Computed values

| Crystal | System | Method | Remark | Shift of the electron barrier (positive if the effective work function rises) [eV] |
|---|---|---|---|---|
| Al at Ti's lattice site in an m-HfO$_2$(010) stack between TiN(001) electrodes | electrode termination layer at interface 1, bonded to 5 N and 1 O atoms, sheet density 9.4×10¹³/cm² | PBEsol | one site in one model; only its sign was checked against measurements | -0.01 |